CsRbMgFeH$_{6}$ (space group P3m1) / LDA / shear modulus (Hill average) 14.22 GPa / Young's modulus (Hill average) 35.89 GPa / highest zone-centre vibration of the computed cell 1685 cm⁻¹ / energy of mixing from Rb2MgFeH6 and Cs2MgFeH6 in the P-3m1 structure 2.225 meV/atom / Poisson's ratio (Hill average) 0.262 / longitudinal speed of sound in a polycrystal 3.551 km/s
TbPt2In (space group P63/mmc), (10-10) surface, 3.9 Å film / PET-OMat-S (machine-learned potential) / surface energy 1.50 J/m2
CaMg2Au2 (space group P2/m) / r2SCAN / lattice constant a 4.193 Å / lattice constant b 6.323 Å / lattice constant c 4.204 Å
In3Ga2AsSb4 (space group Cm), (010) surface, 4.4 Å film / PBEsol / surface energy 0.42 J/m2
LaTlSeTe (space group R3m), (11-20) surface, 8.9 Å film / HSE12s+SOC / computed band gap 2.01 eV
(110) Ta$_{2}$W$_{3}$ surface (space group P4/mmm), slab thickness = 9.0 Å / PET-OMAD-S (machine-learned potential) / surface energy 3.19 J/m2
VCr$_{2}$Pt$_{8}$ (space group Immm) / HSE06 (remark: doubtful: it includes the strain energy of another functional's geometry) / formation energy -0.37 eV/atom
MgZrPdCu (space group F$\bar{4}$3m) / r2SCAN+SOC (remark: doubtful: it includes the strain energy of another functional's geometry) / formation energy -0.43 eV/atom
VNbO$_{4}$ (space group C2/c), Pb-on-vanadium substitution, 1/4 substitution / r2SCAN+rVV10 / net spin moment of the cell 5 μB / largest spin moment on one atom 1.559 μB
ordered SnS$_{1.2}$Se$_{0.8}$ (space group C2/m) / r2SCAN+D3(BJ) / formation energy -0.53 eV/atom
(010) Fr$_{2}$Tl$_{3}$I$_{5}$ surface (space group C2/m), slab thickness = 10.1 Å / HSE06 / computed smallest direct gap 3.699 eV
(101) PtSe surface (space group P4$_{2}$/m), slab thickness = 9.6 Å / SCAN / computed band gap 0.39 eV